* trigonal ScGeSb3Te7 (P3m1), neutral vacancy on the tellurium sublattice (VTe) (site 4 of 7), 36-atom simulation cell, with respect to the elemental phases: HSE06 (remark: doubtful: it includes the strain energy of another functional's geometry) energy of formation 1.5 eV
* Bi2Sc2Sb2Te9, neutral antisite antimony on the scandium sublattice (SbSc) (site 1 of 2) in a sheet, 30-atom simulation cell, with respect to the elemental phases: HSE06 (remark: doubtful: it includes the strain energy of another functional's geometry) energy of formation 3.4 eV
* orthorhombic Ti3WO8 (Pmm2), neutral vacancy on the oxygen sublattice (VO) (site 4 of 6), 24-atom simulation cell, with respect to the elemental phases: r²SCAN+rVV10 (remark: doubtful: it includes the strain energy of another functional's geometry) energy of formation 4.9 eV
* orthorhombic Al10CuAgMo4 (Pmmm), neutral oxygen interstitial (O_i), 32-atom simulation cell, with respect to the elemental phases: r²SCAN (remark: doubtful) energy of formation -1.6 eV